Task: estimate the DFT-HSE06 result for the (Al_Hf–F_O) defect complex in ordered Hf0.5Zr0.5O2 (Pc) (polar orthorhombic phase, Hf and Zr in alternate (001) planes, charge -1, spin 1/2, on the O site with 2 Hf and 1 Zr at a mean 2.11 Å, about C1 symmetry, nucleus: Zr with 7 O at 2.04 to 2.30 Å, 3.55 Å from the atom with the most spin) (remark: hardly checked against measurements for such a metal; the orbital term is left out, and may be large; the isotropic part lacks core polarization).
Answer: anisotropic component (A∥ − A_iso)/2 of the ⁹¹Zr hyperfine tensor 0.58 MHz

Task: estimate the r²SCAN on HSE06 geometries result for the (Ga_Zr–Sc_Zr) defect complex in monoclinic ZrO2 (P2_1/c) (charge -1, spin 1/2, about C1 symmetry, nucleus: Zr with 7 O at 2.05 to 2.28 Å, 2.28 Å from the atom with the most spin) (remark: this charge is never the stable one; the isotropic part lacks core polarization; in a test radical the isotropic part was over 25% off the all-electron value).
Answer: anisotropic component (A∥ − A_iso)/2 of the ⁹¹Zr hyperfine tensor 0.62 MHz